| Formula | Symmetry | Case | Method | Remark | Result |
|---|---|---|---|---|---|
| rock-salt InN | Fm-3m | neutral H interstitial (H_i), 32-atom simulation cell, In-rich chemical potentials | PBE+D3(BJ) | doubtful: it includes the strain energy of another functional's geometry | defect formation energy 1.17 eV |
| MgGeP2 (010) surface | Pna21 | 8.2 Å thin film | PBE+D3(BJ) | - | electron affinity 3.87 eV |